First-principles data

Crystal	Space group	System	Method	Remark	Surface energy [J m-2]
LaOsGe3	I4mm	(105) surface	r2SCAN+rVV10	-	1.6
Ti2NbC2N	P6_3/mmc	(10-10) slab	PBEsol	-	2.4
Cr4C3N	P-6m2	(21-31) slab, NM calculation	r2SCAN	-	3.5
Li2CoSi3	P6_3/mmc	(11-20) slab, NM calculation	r2SCAN	-	1.1
titanium(IV) pyrophosphate	Pc	(010) slab	r2SCAN+rVV10	-	1.2
Hf4Zr6Ir9AuGe2Sb8	Cm	(100) slab	r2SCAN+rVV10	may be polar	2.0
Ge2Sb2S7	Fdd2	(111) slab	r2SCAN	-	0.1
Nd7Mn9O28	Pm	(010) slab	r2SCAN	may be polar	1.1
Mo4C3	C2/m	(101) slab	LDA	-	2.0
zinc-blende Ge0.5Si0.5	F-43m	(111) slab	r2SCAN	may be polar	1.6
SrLaMnNbO6	Pc	(111) slab	r2SCAN+U	-	1.2
Tl2Sn2TeS4	C2/c	(11-1) slab	r2SCAN+rVV10	-	0.3
Pd5Ag3Au4	P-4m2	(112) slab	r2SCAN	-	1.3
Rb2HfO3	Cmcm	(311) surface	r2SCAN	perhaps lowered by a distortion	0.5
CuAsSe	Pnma	(201) slab	r2SCAN	-	0.4
CaBe2Ge2	P4/nmm	(101) slab	r2SCAN	-	0.9
lithium beryllium silicate	P2_1/c	(010) slab	r2SCAN	-	0.7
Hg2In4Sn3	I4/mmm	(107) slab	r2SCAN	-	0.3
CdTeSe	P2_13	(302) slab	r2SCAN	-	0.3
Sr3Mg6Sn2Si3	P6_3/m	(0001) slab	r2SCAN	may be polar	0.9
Se5S	C2/c	(10-1) slab	r2SCAN+rVV10	-	0.2
Dy2YPbB	P4/mmm	(100) slab	r2SCAN	-	1.1
Cd2Te3O8	P1	(011) slab	r2SCAN	-	0.4
pyrite-type platinum diarsenide	-	(100) slab	r2SCAN	-	1.2